Computed values

According to r2SCAN+U, the calcium nickel cobalt oxide CaNiCo₃O₈ [No. 166] (remark: the magnetic order is undecided) has a max. atomic moment of 1.60 μ_B, a magnetization of 0.07 T and an E(lowest non-FM order) − E(FM) of -51 meV per magnetic atom.

According to PBE, Ta₂Fe₃Co intermetallic [No. 194] has a max. atomic moment of 1.39 μ_B, a magnetization of 0.00 T, an absolute value of the spin polarization at EF of 0.0 % and an E(lowest non-FM order) − E(FM) of -8 meV per magnetic atom.